PBE0-D4//rev-vdW-DF2 run on reaction NbOCl3(cr) = NbOCl3(g), chain structure, P-421m, Z = 4 (primitive cell) (remark: the same calculation in rev-vdW-DF2 missed its lab check on differences between like compounds) finished: static sublimation energy without vibrational contributions = 113.5 kJ/mol, latent heat of sublimation at 298 K = 109.3 kJ/mol, van der Waals (D4) contribution to the static-lattice sublimation energy = 67.2 kJ/mol
rev-vdW-DF2 run on the sublimation 1/2 In2(C2H7N2)2(Me)4(s) → InC4H13N2(g) (C2H7N2 has SMILES CN(C)[NH-]), molecular crystal, space group P-1, 1 formula unit per primitive cell, hypothetical packing copied from the Ga analogue (remark: this method missed its lab check on differences between like compounds; the real compound may be bridged, and far less volatile; this functional's sublimation energies depend on the pseudopotentials) finished: static sublimation energy without vibrational contributions = 143.8 kJ/mol, latent heat of sublimation at 298 K = 136.0 kJ/mol
r2SCAN-D4//rev-vdW-DF2 run on solid Ru(C5H4Me)2, P21/c molecular solid, 4 f.u. in each primitive cell, hypothetical packing borrowed from the analogous iron compound (remark: the same calculation in rev-vdW-DF2 missed its lab check on differences between like compounds) finished: static sublimation energy without vibrational contributions = 85.3 kJ/mol, latent heat of sublimation at 298 K = 80.3 kJ/mol, van der Waals (D4) contribution to the static-lattice sublimation energy = 54.5 kJ/mol
r2SCAN+rVV10//rev-vdW-DF2 run on solid C20H34Ge2N4 (SMILES CC[N]1[Ge][N](CC)c2cc3c(cc21)[N](CC(C)(C)C)[Ge][N]3CC(C)(C)C), molecular crystal, sp. gr. P21/c, Z(primitive) = 4 (remark: the same calculation in rev-vdW-DF2 missed its lab check on differences between like compounds) finished: static sublimation energy without vibrational contributions = 167.8 kJ/mol, sublimation enthalpy at 298 K from the static energy with a −2RT correction = 162.9 kJ/mol
r2SCAN-D4//rev-vdW-DF2 run on solid Ga2(C10H22N2O2)(iPr)4 (C10H22N2O2 has SMILES CC(C)(C)N([O-])CCN([O-])C(C)(C)C), molecular crystal, space group P21/c, 4 formula units per primitive cell (remark: the same calculation in rev-vdW-DF2 missed its lab check on differences between like compounds) finished: static sublimation energy without vibrational contributions = 128.3 kJ/mol, sublimation enthalpy at 298 K from the static energy with a −2RT correction = 123.4 kJ/mol, van der Waals (D4) contribution to the static-lattice sublimation energy = 90.9 kJ/mol
PBE0-D4//rev-vdW-DF2 run on solid Al(C5H6ClO2)3 (C5H6ClO2 has SMILES CC(=O)C(Cl)=C(C)[O-]), molecular crystal, sp. gr. C2/c, Z(primitive) = 2 (remark: the same calculation in rev-vdW-DF2 missed its lab check on differences between like compounds) finished: static sublimation energy without vibrational contributions = 131.5 kJ/mol, sublimation enthalpy at 298 K from the static energy with a −2RT correction = 126.5 kJ/mol, van der Waals (D4) contribution to the static-lattice sublimation energy = 154.7 kJ/mol
PBE0-D4//rev-vdW-DF2 run on sublimation 1/2 Al2(tBu)2(NEtMe)2Cl2(s) → AlC7ClH17N(g), molecular crystal, sp. gr. P-421c, Z(primitive) = 4 (remark: the same calculation in rev-vdW-DF2 missed its lab check on differences between like compounds) finished: static sublimation energy without vibrational contributions = 180.2 kJ/mol, sublimation enthalpy at 298 K from the static energy with a −2RT correction = 175.3 kJ/mol
rev-vdW-DF2 run on solid Y(C5HMe4)3 (C5HMe4 has SMILES Cc1c(C)c(C)[cH-]c1C), molecular crystal, space group R-3, 2 formula units per primitive cell (remark: this method missed its lab check on differences between like compounds; this functional's sublimation energies depend on the pseudopotentials) finished: static sublimation energy without vibrational contributions = 153.0 kJ/mol, latent heat of sublimation at 298 K = 148.7 kJ/mol, cohesive energy of the crystal relative to unrelaxed molecules = 157.3 kJ/mol, negative of the monomer deformation energy in the crystal (−E_def) = -4.2 kJ/mol
PBE0-D4//rev-vdW-DF2 run on solid Mn(C5H4tBu)2, molecular crystal, sp. gr. P21/c, Z(primitive) = 2 (remark: the same calculation in rev-vdW-DF2 missed its lab check on differences between like compounds) finished: static sublimation energy without vibrational contributions = 93.6 kJ/mol, sublimation enthalpy at 298 K from the static energy with a −2RT correction = 88.6 kJ/mol, van der Waals (D4) contribution to the static-lattice sublimation energy = 111.4 kJ/mol
PBE0-D4//rev-vdW-DF2 run on solid Zr(C6H7N2)2(NMe2)2 (C6H7N2 has SMILES CN=c1cccc[n-]1), molecular crystal, space group Fdd2, 2 formula units per primitive cell, hypothetical packing copied from the Ti analogue (remark: the same calculation in rev-vdW-DF2 missed its lab check on differences between like compounds) finished: static sublimation energy without vibrational contributions = 113.7 kJ/mol, sublimation enthalpy at 298 K from the static energy with a −2RT correction = 108.8 kJ/mol, van der Waals (D4) contribution to the static-lattice sublimation energy = 134.4 kJ/mol
rev-vdW-DF2 run on solid Zr(C5Me5)(CH6B)3 (CH6B has SMILES [BH3-]C), molecular crystal structure, sp. gr. P43, primitive cell containing 4 f.u. (remark: this method missed its lab check on differences between like compounds; this functional's sublimation energies depend on the pseudopotentials) finished: static sublimation energy without vibrational contributions = 118.3 kJ/mol, sublimation enthalpy at 298 K from the static energy with a −2RT correction = 113.4 kJ/mol, cohesive energy of the crystal relative to unrelaxed molecules = 121.0 kJ/mol, negative of the monomer deformation energy in the crystal (−E_def) = -2.7 kJ/mol
PBE0-D4//rev-vdW-DF2 run on the sublimation W2(O2CCF3)4(s) → W2(O2CCF3)4(g), molecules joined by long bonds, space group P-1, 1 formula unit per primitive cell, hypothetical packing copied from the Mo analogue (remark: the same calculation in rev-vdW-DF2 missed its lab check on differences between like compounds) finished: static sublimation energy without vibrational contributions = 131.6 kJ/mol, latent heat of sublimation at 298 K = 124.9 kJ/mol, van der Waals (D4) contribution to the static-lattice sublimation energy = 129.1 kJ/mol
PBE0-D4//rev-vdW-DF2 run on sublimation Ga2(C3H7S)6(s) → Ga2(C3H7S)6(g) (C3H7S has SMILES CC(C)[S-]), molecular crystal, space group P-1, 1 formula unit per primitive cell, hypothetical packing copied from the Al analogue, an ordered model of a disordered crystal (remark: the same calculation in rev-vdW-DF2 missed its lab check on differences between like compounds) finished: static sublimation energy without vibrational contributions = 141.2 kJ/mol, sublimation enthalpy at 298 K from the static energy with a −2RT correction = 136.3 kJ/mol, van der Waals (D4) contribution to the static-lattice sublimation energy = 155.9 kJ/mol
r2SCAN+rVV10//rev-vdW-DF2 run on sublimation Zn4(C6H10NO2)4(Me)4(s) → Zn4(C6H10NO2)4(Me)4(g) (C6H10NO2 has SMILES O=C([O-])N1CCCCC1), molecular crystal, sp. gr. P42/n, Z(primitive) = 2 (remark: the same calculation in rev-vdW-DF2 missed its lab check on differences between like compounds) finished: static sublimation energy without vibrational contributions = 205.7 kJ/mol, sublimation enthalpy at 298 K from the static energy with a −2RT correction = 200.8 kJ/mol
r2SCAN+rVV10//rev-vdW-DF2 run on sublimation Al3(NMe2)3H6(s) → Al3(NMe2)3H6(g), molecular crystal, sp. gr. P21/c, Z(primitive) = 4 (remark: the same calculation in rev-vdW-DF2 missed its lab check on differences between like compounds) finished: static sublimation energy without vibrational contributions = 101.8 kJ/mol, latent heat of sublimation at 298 K = 98.1 kJ/mol
rev-vdW-DF2 run on sublimation Zn2(C10H24N3O)2(Me)2(s) → Zn2(C10H24N3O)2(Me)2(g) (C10H24N3O has SMILES CN(C)CC([O-])(CN(C)C)CN(C)C), molecular crystal, sp. gr. P21/c, Z(primitive) = 2 (remark: this method missed its lab check on differences between like compounds; this functional's sublimation energies depend on the pseudopotentials) finished: static sublimation energy without vibrational contributions = 165.9 kJ/mol, latent heat of sublimation at 298 K = 163.1 kJ/mol, cohesive energy of the crystal relative to unrelaxed molecules = 173.2 kJ/mol, negative of the monomer deformation energy in the crystal (−E_def) = -7.3 kJ/mol
rev-vdW-DF2 run on solid In(CH2SiMe3)3 (CH2SiMe3 has SMILES C[Si](C)(C)[CH2-]), molecular crystal, sp. gr. P-1, Z(primitive) = 2 (remark: this method missed its lab check on differences between like compounds; this functional's sublimation energies depend on the pseudopotentials) finished: static sublimation energy without vibrational contributions = 122.7 kJ/mol, latent heat of sublimation at 298 K = 117.4 kJ/mol, cohesive energy of the crystal relative to unrelaxed molecules = 152.3 kJ/mol, negative of the monomer deformation energy in the crystal (−E_def) = -29.5 kJ/mol
r2SCAN+rVV10//rev-vdW-DF2 run on Os(acac)3(s), disordered molecular solid treated as ordered, P21/c symmetry, primitive cell of 4 formula units, packing assumed from the corresponding ruthenium compound (remark: the same calculation in rev-vdW-DF2 missed its lab check on differences between like compounds) finished: static sublimation energy without vibrational contributions = 153.8 kJ/mol, sublimation enthalpy at 298 K from the static energy with a −2RT correction = 148.9 kJ/mol
rev-vdW-DF2 run on solid Sn(C10H22Se2)Cl4 (C10H22Se2 has SMILES CCCC[Se]CC[Se]CCCC), molecular crystal, sp. gr. C2/c, Z(primitive) = 2 (remark: this method missed its lab check on differences between like compounds; this functional's sublimation energies depend on the pseudopotentials) finished: static sublimation energy without vibrational contributions = 185.8 kJ/mol, latent heat of sublimation at 298 K = 181.5 kJ/mol, cohesive energy of the crystal relative to unrelaxed molecules = 198.1 kJ/mol, negative of the monomer deformation energy in the crystal (−E_def) = -12.4 kJ/mol
r2SCAN+rVV10//rev-vdW-DF2 run on solid Ti(C14H16Ge) (C14H16Ge has SMILES [CH3][Ge]([CH3])([C]1=CC=CC=C[CH-]1)[c-]1cccc1), molecular solid, space group: Pnma, formula units per primitive cell: 4 (remark: the same calculation in rev-vdW-DF2 missed its lab check on differences between like compounds) finished: static sublimation energy without vibrational contributions = 114.6 kJ/mol, sublimation enthalpy at 298 K from the static energy with a −2RT correction = 109.6 kJ/mol
r2SCAN-D4//rev-vdW-DF2 run on reaction VF5(cr) = VF5(g), chain structure, space group Pnma, 8 formula units per primitive cell (remark: the same calculation in rev-vdW-DF2 missed its lab check on differences between like compounds) finished: static sublimation energy without vibrational contributions = 54.0 kJ/mol, sublimation enthalpy at 298 K from the static energy with a −2RT correction = 49.1 kJ/mol, van der Waals (D4) contribution to the static-lattice sublimation energy = 16.3 kJ/mol
r2SCAN-D4//rev-vdW-DF2 run on solid W(C3H6N2)(CO)5 (C3H6N2 has SMILES [C-]1=[NH+]CCN1), molecular crystal, sp. gr. P-1, Z(primitive) = 2 (remark: the same calculation in rev-vdW-DF2 missed its lab check on differences between like compounds) finished: static sublimation energy without vibrational contributions = 119.6 kJ/mol, latent heat of sublimation at 298 K = 113.5 kJ/mol, van der Waals (D4) contribution to the static-lattice sublimation energy = 55.9 kJ/mol
r2SCAN-D4//rev-vdW-DF2 run on solid Co(C15H26P)(CO) (C15H26P has SMILES CCP(CC)CC[c-]1c(C)c(C)c(C)c1C), molecular crystal structure, sp. gr. P212121, primitive cell containing 4 f.u. (remark: the same calculation in rev-vdW-DF2 missed its lab check on differences between like compounds) finished: static sublimation energy without vibrational contributions = 106.8 kJ/mol, sublimation enthalpy at 298 K from the static energy with a −2RT correction = 101.8 kJ/mol, van der Waals (D4) contribution to the static-lattice sublimation energy = 70.2 kJ/mol
PBE0-D4//rev-vdW-DF2 run on solid W(C10H9)(allyl)(CO)2 (C10H9 has SMILES Cc1cc2cccc[c-]2c1), P21/c molecular solid, 4 f.u. in each primitive cell, hypothetical packing borrowed from the analogous molybdenum compound (remark: the same calculation in rev-vdW-DF2 missed its lab check on differences between like compounds) finished: static sublimation energy without vibrational contributions = 107.5 kJ/mol, sublimation enthalpy at 298 K from the static energy with a −2RT correction = 102.6 kJ/mol, van der Waals (D4) contribution to the static-lattice sublimation energy = 109.9 kJ/mol
r2SCAN+rVV10//rev-vdW-DF2 run on solid Zn(C10H18NO)2 (C10H18NO has SMILES CCC(CC)N=C(C)C=C(C)[O-]), molecular crystal, sp. gr. P21/c, Z(primitive) = 4 (remark: the same calculation in rev-vdW-DF2 missed its lab check on differences between like compounds) finished: static sublimation energy without vibrational contributions = 144.0 kJ/mol, sublimation enthalpy at 298 K from the static energy with a −2RT correction = 139.1 kJ/mol
r2SCAN-D4//rev-vdW-DF2 run on solid C24H54O3Si3 (SMILES CC(C)(C)[Si]1(C(C)(C)C)O[Si](C(C)(C)C)(C(C)(C)C)O[Si](C(C)(C)C)(C(C)(C)C)O1), molecular crystal, sp. gr. R-3c, Z(primitive) = 2 (remark: the same calculation in rev-vdW-DF2 missed its lab check on differences between like compounds) finished: static sublimation energy without vibrational contributions = 133.8 kJ/mol, sublimation enthalpy at 298 K from the static energy with a −2RT correction = 128.9 kJ/mol, van der Waals (D4) contribution to the static-lattice sublimation energy = 97.4 kJ/mol
r2SCAN-D4//rev-vdW-DF2 run on solid Ti(C11H19NSi)Cl2 (C11H19NSi has SMILES CC(C)(C)[N-][Si](C)(C)c1ccc[cH-]1), molecular crystal in P-1 with Z = 2 in the primitive cell, ordered approximant of a disordered structure (remark: the same calculation in rev-vdW-DF2 missed its lab check on differences between like compounds) finished: static sublimation energy without vibrational contributions = 93.5 kJ/mol, sublimation enthalpy at 298 K from the static energy with a −2RT correction = 88.5 kJ/mol, van der Waals (D4) contribution to the static-lattice sublimation energy = 58.8 kJ/mol
r2SCAN+rVV10//rev-vdW-DF2 run on solid In(iPr-amd)2Cl, molecular crystal, sp. gr. C2/c, Z(primitive) = 2 (remark: the same calculation in rev-vdW-DF2 missed its lab check on differences between like compounds) finished: static sublimation energy without vibrational contributions = 149.4 kJ/mol, latent heat of sublimation at 298 K = 145.9 kJ/mol
r2SCAN-D4//rev-vdW-DF2 run on solid Cu(C8H13N2)2 (C8H13N2 has SMILES CN=C(C)C=C1CCC[N-]1), molecular crystal, space group Pbca, 8 formula units per primitive cell, an ordered model of a disordered crystal (remark: the same calculation in rev-vdW-DF2 missed its lab check on differences between like compounds) finished: static sublimation energy without vibrational contributions = 135.2 kJ/mol, sublimation enthalpy at 298 K from the static energy with a −2RT correction = 130.2 kJ/mol, van der Waals (D4) contribution to the static-lattice sublimation energy = 85.9 kJ/mol
r2SCAN+rVV10//rev-vdW-DF2 run on solid Al(C14H26N3)(Me)2 (C14H26N3 has SMILES CC(C)(C)NCc1ccc(CNC(C)(C)C)[n-]1), molecular crystal, sp. gr. P-1, Z(primitive) = 2 (remark: the same calculation in rev-vdW-DF2 missed its lab check on differences between like compounds) finished: static sublimation energy without vibrational contributions = 141.2 kJ/mol, sublimation enthalpy at 298 K from the static energy with a −2RT correction = 136.2 kJ/mol
r2SCAN+rVV10//rev-vdW-DF2 run on reaction ZrCl4(cr) = ZrCl4(g), chain structure, P2/c, Z = 2 (primitive cell) (remark: the same calculation in rev-vdW-DF2 missed its lab check on differences between like compounds) finished: static sublimation energy without vibrational contributions = 110.2 kJ/mol, latent heat of sublimation at 298 K = 105.4 kJ/mol
r2SCAN+rVV10//rev-vdW-DF2 run on vaporization of 1/4 Ir4F20(s) as IrF5(g), P21/c molecular solid, 2 f.u. in each primitive cell, hypothetical packing borrowed from the analogous rhodium compound (remark: the same calculation in rev-vdW-DF2 missed its lab check on differences between like compounds) finished: static sublimation energy without vibrational contributions = 195.3 kJ/mol, latent heat of sublimation at 298 K = 189.9 kJ/mol